Computed values

Task: estimate the MACE-MPA-0 (machine-learned potential) result for IrS2 (iridium(IV) sulfide) (Pa-3).
Answer: formation energy from the elements -0.35 eV atom⁻¹
Experimentally, IrS2 (Pnma) has a formation enthalpy of -33 kcal/mol, or -0.477 eV/atom (298 K).

Q: What does SCAN+rVV10 give for CdHgZn6Se8 (P-42m) (remark: doubtful: it includes the strain energy of another functional's geometry)?
A: The formation energy from the elements is -0.66 eV atom⁻¹.

Task: estimate the DFT-r2SCAN result for Al2B6N5P3 (P3m1).
Answer: formation energy from the elements -0.58 eV atom⁻¹

Task: estimate the AM05 result for Ag2InGaSeTe3 (P1).
Answer: formation energy from the elements -0.25 eV atom⁻¹